First-principles data

Q: What does r²SCAN give for a (101)-oriented tetragonal BeAl2SiN4 surface in I-42m (terminated by half a layer of Be, with N beneath, from the bulk band edges)?
A: The electron affinity χ is 2.43 eV.

Q: What does HSE06 give for a (101)-oriented tetragonal Rb3Ta(O2)4 surface in I-42m (terminated by half a layer of Rb, with O beneath, from the bulk band edges)?
A: The electron affinity χ is -0.42 eV.

Q: What does HSE06 give for the (11-1) surface of Sr2InTaO6 in C2/m (ending in Sr0.5O0.5 (out of Sr2O2) over O, from the bulk band edges)?
A: The electron affinity χ is 0.29 eV.

Q: What does r²SCAN give for the (0001) surface of LiNbO3-type ZnSnO3 in R3c (ending in half a plane of Sn over 3 O, from the bulk band edges)?
A: The electron affinity χ is 5.77 eV.

Q: What does r²SCAN give for a (100)-oriented orthorhombic MgZn2S3 surface in Cmc21 (ZnS-terminated, with MgS beneath, from the bulk band edges)?
A: The electron affinity χ is 3.41 eV.

Task: estimate the r²SCAN result for a (001)-oriented aragonite-type NdBO3 surface (O-terminated, with Nd beneath, from the bulk band edges) (remark: 4f levels left out).
Answer: electron affinity χ 0.11 eV

Q: What does HSE06 give for a (100)-oriented cubic SnV4S8 surface in F-43m (terminated by 2 S, with 2 S and 2 V beneath, from the bulk band edges)?
A: The electron affinity χ is 4.90 eV.

Task: estimate the HSE06 result for a (001)-oriented monoclinic Ge3SeS2 surface in P21/m (S-terminated, with Ge beneath, from the bulk band edges).
Answer: electron affinity χ 4.27 eV

Task: estimate the r²SCAN result for a (100)-oriented triclinic Sr3Ga3N5 surface in P-1 (N-terminated, with 2 Sr beneath, from the bulk band edges).
Answer: electron affinity χ 1.30 eV

Task: estimate the HSE06 result for a (112)-oriented tetragonal Al2SbAs surface in P-4m2 (Al-terminated, with AlSbAs beneath, from the bulk band edges).
Answer: electron affinity χ 3.99 eV

Task: estimate the r2SCAN+U result for a (10-2)-oriented monoclinic K2Ni(SO4)2·6H2O surface in P21/c (terminated by half a layer of H, with half a layer of H and H beneath, from the bulk band edges).
Answer: electron affinity χ 1.39 eV

Q: What does r2SCAN+rVV10 give for a (010)-oriented triclinic C16H12CdN10S2 surface in P-1 (H-terminated, with H and C beneath, from the bulk band edges)?
A: The electron affinity χ is 2.17 eV.

Q: What does r²SCAN give for a (01-12)-oriented rhombohedral BaGa2O(BO3)2 surface in R32 (terminated by O (out of OB), with B (out of OB) and O beneath, from the bulk band edges)?
A: The electron affinity χ is 3.41 eV.

Task: estimate the r2SCAN+rVV10 result for a (110)-oriented monoclinic Ag2CdSiTe2Se2 surface in C2 (terminated by half a layer of Cd, with Se beneath, from the bulk band edges).
Answer: electron affinity χ 4.63 eV

Q: What does r2SCAN+rVV10 give for a (101)-oriented orthorhombic ScSbTe3 surface in Pnma (Sb-terminated, with half a layer of Te and Te beneath, from the bulk band edges)?
A: The electron affinity χ is 3.55 eV.

Q: What does HSE06 give for a (001)-oriented monoclinic BiMoO4F surface in C2/m (O-terminated, with Mo beneath, from the bulk band edges)?
A: The electron affinity χ is 4.87 eV.